| compound | space group | case | functional | volume [Å³ per atom] |
|---|---|---|---|---|
| B4P2AsSb | No. 38 | at a pressure of 7.5 GPa | r2SCAN | 13.0 |